Calculated properties

Compound, Space group, System, Theory, V/N [Å³/atom]
MgHg3Se3Te, P3m1, +1.5% biaxial strain in the (11-20) plane, DFT-PBEsol, 30.1
Cd3Zn3Se5Te, P3m1, ε_biax = +1.6% in the (0001) plane, DFT-HSE06, 27.6